Calculated properties

crystal	case	functional	remark	result
AlHMe2 adsorbed on TiN(111), with a full layer of NH in the places of the next N	associative (non-dissociative) adsorption at 1.08 nm⁻²	rev-vdW-DF2	not checked against measurements; an idealized termination; counts from the monomer, though the vapour can be largely dimers; at best metastable, as a reacted form is lower in r2SCAN+rVV10	adsorption energy (negative if bound) -1.00 eV
hexafluoroacetylacetone (enol) adsorbed on fluorinated monoclinic HfO2(-111), with 18.3 F per nm²	associative (non-dissociative) adsorption at 0.76 nm⁻²	RPBE-D3//r2SCAN+rVV10	not checked against measurements; the surface is metastable, as it has a lower form; a bond of the surface opens	adsorption energy (negative if bound) -0.35 eV
AlEt3 adsorbed on 4H-SiC(0001), with one H on each top Si atom	associative (non-dissociative) adsorption at 1.02 nm⁻²	r2SCAN+rVV10	not checked against measurements; counts from the monomer, though the vapour can be largely dimers	adsorption energy (negative if bound) -0.57 eV
SiCl4 adsorbed on Si-terminated tetragonal MoSi2(112) precovered with 3.2 CH per nm²	periodic surface cell of 1.24 square nanometres	optB88-vdW//rev-vdW-DF2	the same calculation in rev-vdW-DF2 missed its lab check on clean surfaces	adsorption energy (negative if bound) -0.59 eV; change in adsorption energy from the clean surface (positive if weaker) -0.07 eV